[rev-vdW-DF2] Zr(N(CH3)2)3Cp adsorbed on Si-terminated ZrSi2(021) (axes c < a < b): shortest interfacial N–Si bond, adsorbate N to surface Si = 1.98 Å, maximum Zr-C bond length within the adsorbate = 2.75 Å, maximum Zr-N bond length within the adsorbate = 2.39 Å, maximum C-N bond length within the adsorbate = 1.49 Å, internal C-C bond length of the adsorbate = 1.42 Å
[rev-vdW-DF2] SiH3N(CH3)2/C54-TiSi2(111) (Si-terminated, Si precoverage 8.8 nm⁻²), surface cell area 1.36 nm²: shortest interfacial N–Si bond, adsorbate N to surface Si = 2.01 Å, length of the C–N bond in the adsorbed state = 1.50 Å, length of the N–Si bond in the adsorbed state = 1.84 Å, maximum Si-H bond length within the adsorbate = 1.49 Å